Computed values

[DFT-r2SCAN] amorphous gallium zinc oxide with an atomic Ga:Zn ratio of 1:2, O atom (neighbours Zn at 1.92 Å (which has 3 O), Zn at 1.93 Å (4 O), Zn at 1.95 Å (4 O), Zn at 2.08 Å (5 O); 3.52 Å from the defect) at an O vacancy holding one H (charge 0; as H on metal; the missing O was bonded to 1 Ga and 3 Zn; nearest metals Zn at 1.7 Å, Zn at 2.0 Å, Zn at 2.1 Å, Ga at 2.2 Å and Zn at 3.3 Å) (remark: a learned potential made the glass; this form is never the stable one in HSE06): local s spin magnetization inside the PAW sphere = 0.006 electrons, l = 1 projected spin population in the atom's PAW augmentation sphere = 0.048 electrons
[HSE06 on r2SCAN geometries] amorphous indium zinc oxide with an atomic In:Zn ratio of 5:1, H atom (neighbours In at 2.07 Å (which has 5 O), In at 2.15 Å (5 O), In at 2.25 Å (4 O); nearest O at 2.60 and 2.69 Å) at an O vacancy with one H 2.5 Å away (charge 0; as H on metal; the missing O was bonded to 3 In and 1 Zn; the metals nearest to the vacant site are In at 2.0 Å, In at 2.4 Å, In at 2.5 Å, In at 2.5 Å and Zn at 3.7 Å) (remark: a learned potential made the glass; it may ionize in a larger cell; this form is never the stable one in HSE06): local s spin magnetization inside the PAW sphere = 0.017 electrons
[LAK on r2SCAN geometries] amorphous gallium zinc oxide with an atomic Ga:Zn ratio of 2:1, Ga atom (neighbours O at 1.79, 1.83 and 1.89 Å; H at 1.66 Å; nearest metal Zn at 3.05 Å; 1.66 Å from the defect) at an O vacancy holding one H (charge 0; as H on metal; the missing O was bonded to 3 Ga; nearest metals Ga at 1.7 Å, Ga at 2.0 Å, Ga at 2.0 Å, Zn at 3.5 Å and Ga at 3.5 Å) (remark: a learned potential made the glass; this form is never the stable one in HSE06): local s spin magnetization inside the PAW sphere = 0.029 electrons, l = 1 projected spin population in the atom's PAW augmentation sphere = 0.050 electrons, nd↑ − nd↓ in the atom's PAW sphere = 0.010 electrons
[LAK on r2SCAN geometries] amorphous In-Ga-Zn-O (In:Ga:Zn = 1:1:2), O atom (neighbours Ga at 1.87 Å (which has 4 O), Zn at 1.98 Å (4 O), In at 2.12 Å (4 O), Zn at 2.20 Å (5 O); 3.85 Å from the defect) at an O vacancy holding one H (charge 0; as H on metal; the missing O was bonded to 2 In and 2 Zn; nearest metals In at 2.0 Å, Zn at 2.1 Å, In at 2.2 Å, Zn at 2.2 Å and Zn at 3.5 Å) (remark: a learned potential made the glass; this form is never the stable one in HSE06): local s spin magnetization inside the PAW sphere = 0.006 electrons, l = 1 projected spin population in the atom's PAW augmentation sphere = 0.053 electrons